crystal; space group; functional; remark; calculated band gap [eV]
Ag2CuPdCl6; No. 1; r2SCAN+rVV10; -; 0.50
C10H8Hg2N6S4; No. 15; r2SCAN+rVV10; -; 3.04
C18H18O4; P-1; HSE06 hybrid DFT; -; 3.90
elpasolite Cs2KGaF6; -; HSE06 hybrid DFT; -; 8.69
C9H5NO3; No. 60; HSE06 hybrid DFT; -; 2.58
K4Er3TmTe8; No. 166; HSE06 hybrid DFT; 4f levels left out; 1.95
CdCrF5; No. 15; HSE06 hybrid DFT; -; 5.11
CsSiH5; No. 74; r2SCAN meta-GGA; -; 2.54
Ba6AsS2I3; No. 12; HSE06 hybrid DFT; -; 0.00
Rb3K2InBr6; No. 12; HSE06 hybrid DFT; -; 3.97
CaPaTaS6; No. 163; HSE06 hybrid DFT; -; 2.31
K3TmOs2O9; No. 164; HSE06 hybrid DFT; 4f levels left out; 0.00
K3Ni2PaO6; C2/m; r2SCAN+U; -; 3.34
C4H8N2O6U; C2/c; HSE06 hybrid DFT; -; 3.17
ordered SrSe0.25S0.75; No. 123; HSE06 hybrid DFT; -; 3.26
NaYTeS; No. 160; HSE06 hybrid DFT; -; 1.87
Cs4SrMg3F12; No. 166; HSE06 hybrid DFT; -; 8.96
In2Cr2TiS6; C2/m; r2SCAN meta-GGA; -; 0.37
yttrium oxide hydroxide nitrate; No. 4; r2SCAN meta-GGA; -; 3.95
BaTa4O6; P4/mmm; HSE06 hybrid DFT; -; 0.00
FrNaHgSe2; Cmme; HSE06 hybrid DFT; -; 2.77
ZnFeGeO4; No. 91; HSE06 hybrid DFT; -; 1.70
MgZnTe2; Pmn21; HSE06 hybrid DFT; -; 2.70
Rb2TlNpO6; No. 139; HSE06 hybrid DFT; -; 3.04